First-principles data

With PBEsol ΔSCF on r2SCAN+rVV10 geometries, we obtain for a C atom (bonded to H and 2 C; one of 5 alike) of intact adsorbed benzaldehyde on (110) surface of molybdenum with a 2×1 superstructure of oxygen in threefold hollows at half-monolayer coverage (adsorbate coverage of 0.89 per nm²) (remark: not checked against measurements) a core-level C 1s binding-energy shift (relative to C bonded to H and 2 C in gaseous benzaldehyde, a mean over 5 such atoms, after adding the adsorbate-free surface's work function) of -1.72 eV.
With RPBE ΔSCF on r2SCAN+rVV10 geometries, we obtain for a C atom (in C3H8N; bonded to 2 H, N and C) of the adsorbed product of the step Zr(NEtMe)4 → Zr(NEtMe)3* + NEtMe* on bare TiN(100) (coverage 0.86 per nm²) (remark: not checked against measurements; the product may have lower forms; the hole is probably overscreened in this small cell) a core-level C 1s binding-energy shift (relative to C bonded to 2 H, N and C in gaseous Zr(NEtMe)4, after adding the adsorbate-free surface's work function) of -1.75 eV.
Calculations on a C atom (bonded to 2 O, and to O and Zr of the surface) of intact adsorbed CO2 on hydroxylated (-111) face of monoclinic-phase ZrO₂ bearing 4.5 bridging OH groups per square nanometer (adsorbate coverage of 0.75 per nm²) with PBEsol ΔSCF on r2SCAN+rVV10 geometries (remark: not checked against measurements; a bond of the surface opens; less sure, as electrons probably drifted into a level that the hole pulls down) yield an E_B(C 1s) − E_B(C 1s of C bonded to 2 O in gas-phase CO₂) of -3.20 eV.
Calculations on a C atom (in C8H12Pt; bonded to 3 H and Pt; C-Pt 2.00 Å) of reacted Pt(MeCp)Me3 (split into C9H15Pt (on N and Si) and H (on N)) on bare (0001)-oriented β-Si₃N₄ surface (adsorbate coverage of 0.67 per nm²) with HSE06 ΔSCF on r2SCAN+rVV10 geometries (remark: not checked against measurements; the surface is metastable, as it has a lower form; other products may be lower) yield a core-level C 1s binding-energy shift (relative to C bonded to 3 H and Pt in gaseous Pt(MeCp)Me3) of 1.17 eV.
With PBEsol ΔSCF on r2SCAN+rVV10 geometries, we obtain for a C atom (in C2H8NSi; bonded to 3 H and N; one of 2 alike) of reacted SiH3(NMe2) (split into C2H8NSi (on O) and H (on Si)) on dehydrated a-SiO₂ (strained, exposed Si sites, 1.4 free OH nm⁻²) (adsorbate coverage of 0.69 per nm²) (remark: not checked against measurements; one small patch, and a learned potential made the glass; the surface is metastable, as it has a lower form; other products may be lower) a core-level C 1s binding-energy shift (relative to C bonded to 3 H and N in gaseous SiH3(NMe2)) of -0.23 eV.
With PBEsol ΔSCF on r2SCAN+rVV10 geometries, we obtain for a C atom (bonded to 3 H and C; 2.5 Å above the adsorbate-free surface's top heavy atom) of intact adsorbed AlEt3 on pristine AlN (10-10) facet (adsorbate coverage of 1.08 per nm²) (remark: not checked against measurements; partly dissociated, with a bond stretched by over 18%; at best metastable, as a reacted form is lower) a C 1s binding energy shift relative to C bonded to 3 H and C in gas-phase AlEt3 of -0.60 eV.
With PBEsol ΔSCF on r2SCAN+rVV10 geometries, we obtain for a C atom (bonded to 3 H, and to Ru of the surface) of intact adsorbed CH3 on H_fcc/Ru(0001) at θ_H = 1 (adsorbate coverage of 0.99 per nm²) (remark: not checked against measurements; at best metastable, as a reacted form is lower) a work-function-corrected C 1s binding energy shift vs. C with 4 bonded H neighbours in CH₄ vapour (Φ of the adsorbate-free surface added) of -2.96 eV.
With r2SCAN ΔSCF on r2SCAN+rVV10 geometries, we obtain for a C atom (bonded to H, 2 C and Ru; one of 3 alike) of intact adsorbed (2,4-dimethylpentadienyl)(ethylcyclopentadienyl)ruthenium on bare RuAl(110) (coverage 1.00 per nm²) (remark: not checked against measurements; partly dissociated, with a bond stretched by over 18%) a core-level C 1s binding-energy shift (relative to C bonded to H, 2 C and Ru in gaseous Ru(EtCp)(dmpd), a mean over 3 such atoms, after adding the adsorbate-free surface's work function) of -0.46 eV, an initial-state part of the C 1s shift (relative to C bonded to H, 2 C and Ru in gaseous Ru(EtCp)(dmpd), a mean over 3 such atoms, after adding the adsorbate-free surface's work function) of 1.88 eV and a final-state (screening) part of the C 1s shift (relative to C bonded to H, 2 C and Ru in gaseous Ru(EtCp)(dmpd), a mean over 3 such atoms, after adding the adsorbate-free surface's work function) of -2.34 eV.
With PBEsol ΔSCF on r2SCAN+rVV10 geometries, we obtain for a C atom (in a molecule with no bond to the surface; bonded to 3 H and C; one of 8 alike) of intact adsorbed Hf(NEt2)4 on hydroxylated α-Al₂O₃(0001) surface with 15.3 bridging OH groups per nm² (adsorbate coverage of 0.73 per nm²) (remark: not checked against measurements) a core-level C 1s binding-energy shift (relative to C bonded to 3 H and C in gaseous Hf(NEt2)4) of -0.79 eV.
Calculations on a C atom (bonded to 3 H and C; 2.3 Å above the adsorbate-free surface's top heavy atom; one of 3 alike) of intact adsorbed Hf(NEtMe)4 on In₂O₃(111) (bixbyite, clean surface) (adsorbate coverage of 0.56 per nm²) with HSE06 ΔSCF on r2SCAN+rVV10 geometries (remark: not checked against measurements) yield a C 1s photoelectron peak shift on the binding-energy scale, taking C bonded to 3 H and one C in vapor-phase TEMAH as zero of -0.23 eV.
With r2SCAN ΔSCF on r2SCAN+rVV10 geometries, we obtain for a C atom (in C2H6Al; bonded to 3 H and Al; one of 2 alike) of reacted AlMe3 (split into C2H7AlO (with OH from the slab, with no bond to the surface) and CH3 (on Si)) on Si₀.₅Ge₀.₅(100) surface with OH bound to the Si atom and H to the Ge atom of each dimer, on alternating sides of the row (adsorbate coverage of 0.82 per nm²) (remark: not checked against measurements; one random arrangement of the alloy; other products may be lower) a chemical shift of the carbon 1s binding energy relative to carbon bound to 3 H and Al in vapour-phase trimethylaluminium of -1.31 eV, an initial-state contribution to the C 1s core-level shift relative to C bonded to 3 H and Al in gas-phase AlMe3 of 0.00 eV and a final-state relaxation contribution to the C 1s BE shift with respect to the C atom bonded to 3 H and Al in the gas-phase trimethylaluminium molecule of -1.31 eV.
Calculations on a C atom (in C2H6N; bonded to 3 H and N; one of 2 alike) of the adsorbed product of the step Hf(NMe2)4 → Hf(NMe2)3* + NMe2* on adsorbate-free Ir(111) (adsorbate coverage of 0.98 per nm²) with PBEsol ΔSCF on r2SCAN+rVV10 geometries (remark: not checked against measurements; the product may have lower forms) yield a core-level C 1s binding-energy shift (relative to C bonded to 3 H and N in gaseous Hf(NMe2)4, a mean over 8 such atoms, after adding the adsorbate-free surface's work function) of -0.19 eV.
Calculations on a C atom (in C4CrO4; bonded to O and Cr, and to Rh of the surface; C-O 1.17 Å, C-Cr 2.02 Å, C-surface Rh 2.03 Å) of reacted Cr(CO)6 (split into C4CrO4 (on Rh) and 2 × CO (on Rh)) on adsorbate-free Rh(111) (adsorbate coverage of 1.01 per nm²) with r2SCAN ΔSCF on r2SCAN+rVV10 geometries (remark: not checked against measurements; other products may be lower) yield a C 1s BE shift (adsorbate-free surface WF added, ref. C bound to O and Cr in Cr(CO)₆ gas) of -3.37 eV, an initial-state part of the C 1s shift (relative to C bonded to O and Cr in gaseous Cr(CO)6, after adding the adsorbate-free surface's work function) of -0.44 eV and a final-state (screening) part of the C 1s shift (relative to C bonded to O and Cr in gaseous Cr(CO)6, after adding the adsorbate-free surface's work function) of -2.93 eV.
With r2SCAN ΔSCF on r2SCAN+rVV10 geometries, we obtain for a C atom (bonded to H and 2 C, and to Si of the surface; one of 2 alike) of intact adsorbed aniline on bare Si(111), with adatoms and rest atoms (2×2) (coverage 0.65 per nm²) (remark: not checked against measurements; the real surface's full reconstruction is left out) a core-electron binding-energy shift of C 1s relative to C bonded to H and 2 C in aniline vapour, averaged over 2 such atoms of -0.85 eV, an initial-state part of the C 1s shift (relative to C bonded to H and 2 C in gaseous aniline, a mean over 2 such atoms) of 1.23 eV and a final-state (screening) part of the C 1s shift (relative to C bonded to H and 2 C in gaseous aniline, a mean over 2 such atoms) of -2.08 eV.
With PBEsol ΔSCF on r2SCAN geometries, we obtain for the (As_C + Be_C) complex in C (Fd-3m, #227) (charge -1, atom: C with 3 C at 1.50 to 1.52 Å and 1 Be at 1.61 Å, 1.6 Å from the defect) (remark: such values missed their lab check; one k-point can split like atoms by about 0.3 eV) a C 1s binding energy shift with respect to the pristine bulk of -3.04 eV.
With PBEsol ΔSCF on r2SCAN+rVV10 geometries, we obtain for a C atom (in C3H9Si; bonded to 3 H and Si; C-Si 1.88 Å) of reacted SiMe3Cl (split into C3H9Si (on O) and Cl (on Ti)) on bare (110) surface of rutile TiO₂ (adsorbate coverage of 0.87 per nm²) (remark: not checked against measurements; other products may be lower) a C 1s binding energy shift relative to C bonded to 3 H and one Si in gas-phase SiMe3Cl of -0.68 eV.